How well do first-principles methods describe AlSiO3(OH) (P21/c)?

Density. Calculations give 3.636 g/cm³ with derived from the RPA on the volume (on r²SCAN's orbitals), 3.75 g/cm³ with r²SCAN+rVV10 and 3.7 g/cm³ with r2SCAN. In the lab it is 3.84 g/cm³ (phase Egg).